Simulation summary

## tetragonal Ta5GaB2 in I4/mcm
r2SCAN meta-GGA results
Ta 5d electron count per atom (filled states): 3.9
centre of gravity of the occupied Ta 5d states with respect to the Fermi energy: -2.22 eV
Ga 4s electron count per atom (filled states): 1.1
centre of gravity of the occupied Ga 4s states with respect to the Fermi energy: -7.30 eV
Ga 4p electron count per atom (filled states): 2.6
centre of gravity of the occupied Ga 4p states with respect to the Fermi energy: -2.76 eV

## Y4Ni2C5 in Pmm2
r2SCAN meta-GGA results
Y 4d electron count per atom (filled states): 2.0
centre of gravity of the occupied Y 4d states with respect to the Fermi energy: -3.10 eV
Ni 3d electron count per atom (filled states): 8.7
centre of gravity of the occupied Ni 3d states with respect to the Fermi energy: -2.51 eV
C 2p electron count per atom (filled states): 3.3
centre of gravity of the occupied C 2p states with respect to the Fermi energy: -4.30 eV

## triclinic Ta4Nb2Mo in P-1
r2SCAN meta-GGA results
Ta 5d electron count per atom (filled states): 4.0
centre of gravity of the occupied Ta 5d states with respect to the Fermi energy: -1.81 eV
Nb 4d electron count per atom (filled states): 4.3
centre of gravity of the occupied Nb 4d states with respect to the Fermi energy: -1.75 eV
Mo 4d electron count per atom (filled states): 5.3
centre of gravity of the occupied Mo 4d states with respect to the Fermi energy: -1.99 eV

## CsZnRuF6 in Imma
r2SCAN meta-GGA results
Cs 5p electron count per atom (filled states): 6.0
VBM-referenced center of mass of the occupied Cs 5p partial DOS: -8.16 eV
Zn 3d electron count per atom (filled states): 9.9
VBM-referenced center of mass of the occupied Zn 3d partial DOS: -5.36 eV
Ru 4d electron count per atom (filled states): 6.0
VBM-referenced center of mass of the occupied Ru 4d partial DOS: -2.37 eV

## rhombohedral RbLi2AsI6 in R-3
r2SCAN+rVV10 results
Rb 4p electron count per atom (filled states): 6.0
VBM-referenced center of mass of the occupied Rb 4p partial DOS: -10.13 eV
As 4s electron count per atom (filled states): 2.0
VBM-referenced center of mass of the occupied As 4s partial DOS: -9.75 eV
As 4p electron count per atom (filled states): 2.7
I 5p electron count per atom (filled states): 5.4

## orthorhombic Cs2LiScAs2 in Ibam
r2SCAN+rVV10 results
Cs 5p electron count per atom (filled states): 5.9
VBM-referenced center of mass of the occupied Cs 5p partial DOS: -9.55 eV
Sc 3d electron count per atom (filled states): 1.7
As 4s electron count per atom (filled states): 1.7
VBM-referenced center of mass of the occupied As 4s partial DOS: -9.34 eV
As 4p electron count per atom (filled states): 4.5

## tetragonal Y5Ni2Ga in I4/mcm
r2SCAN meta-GGA results
Ga 4p electron count per atom (filled states): 2.7
centre of gravity of the occupied Ga 4p states with respect to the Fermi energy: -1.54 eV

## orthorhombic Y2Fe3Ge5 in Ibam
r2SCAN meta-GGA results
Ge 4p electron count per atom (filled states): 2.9
centre of gravity of the occupied Ge 4p states with respect to the Fermi energy: -3.66 eV

## monoclinic C14H12F2N4O4 in Cc
r2SCAN+rVV10 results
N 2p electron count per atom (filled states): 3.6
VBM-referenced center of mass of the occupied N 2p partial DOS: -4.46 eV
F 2p electron count per atom (filled states): 5.3
VBM-referenced center of mass of the occupied F 2p partial DOS: -5.61 eV

## rhombohedral La2P3 in R-3m
r2SCAN meta-GGA results
La 5d electron count per atom (filled states): 2.0
centre of gravity of the occupied La 5d states with respect to the Fermi energy: -3.12 eV
La 4f electron count per atom (filled states): 0.2
centre of gravity of the occupied La 4f states with respect to the Fermi energy: -1.66 eV
P 3p electron count per atom (filled states): 3.5
centre of gravity of the occupied P 3p states with respect to the Fermi energy: -3.15 eV

## monoclinic Y2SnF8 in C2/m
r2SCAN meta-GGA results
Y 4d electron count per atom (filled states): 0.9
VBM-referenced center of mass of the occupied Y 4d partial DOS: -3.54 eV
Sn 5s electron count per atom (filled states): 1.9
VBM-referenced center of mass of the occupied Sn 5s partial DOS: -2.57 eV
Sn 5p electron count per atom (filled states): 0.6
VBM-referenced center of mass of the occupied Sn 5p partial DOS: -3.56 eV

## rhombohedral Sc2Ga2Te in R-3m
r2SCAN meta-GGA results
Sc 3d electron count per atom (filled states): 1.8
centre of gravity of the occupied Sc 3d states with respect to the Fermi energy: -2.29 eV
Ga 4s electron count per atom (filled states): 1.0
centre of gravity of the occupied Ga 4s states with respect to the Fermi energy: -7.20 eV
Ga 4p electron count per atom (filled states): 2.5
centre of gravity of the occupied Ga 4p states with respect to the Fermi energy: -3.24 eV